Calculated properties

[ωB97M-V/SMD//B3LYP-D4 with no outer waters] aqueous [Ce(H2PO4)2(H2O)6]⁺ ion, square antiprismatic, doublet, ligand bound by 2 phosphoryl O, protonated at phosphoryl O ×4; ligand, in any protonation state: phosphate: IAO partial charge of Ce = 1.47 e, mean intrinsic atomic orbital (IAO) charge per H2PO4 ligand = -0.65 e, mean IAO charge of the aqua ligands = 0.14 e, partial charge on the most positive H atom from intrinsic atomic orbital analysis = 0.437 e, atomic spin population of cerium = 1.01